When FeNi5 (space group #10) is calculated with r2SCAN meta-GGA, the computed band gap is 0.00 eV.
We ran HSE06 hybrid DFT on a silicon dopant on a gallium site (site 2 of 2) in Ag12Ga3Sn (space group #123) (on 1 of 6 sublattice sites) (remark: doubtful: the k-mesh, or the interpolation on it, may be too coarse) and found that its density of states N(E) averaged over approximately E_F ± 0.4 eV is 0.297 states/eV per atom.
We ran r2SCAN meta-GGA on Re substituting for Fe in FeSi2 (space group P4/mmm) (1 in 8) and found that its density of states N(E) averaged over approximately E_F ± 0.4 eV is 0.282 states/eV per atom.
When a neutral antimony antisite on the phosphorus site in Al3P2Sb (space group #44) (supercell size: 54 atoms, reference: pure elements) is calculated with MS2 (remark: doubtful: it includes the strain energy of another functional's geometry), the defect formation enthalpy ΔH_f is 1.35 eV.